Computed values

| crystal | space group | theory | ΔHf [eV atom⁻¹] |
|---|---|---|---|
| PdAgO2 | P2/m, #10 | MACE-MPA-0+D3(BJ) (machine-learned potential) | -0.4 |
| ordered FeCoPd2As0.5P1.5 | Fmm2, #42 | HSE | -0.3 |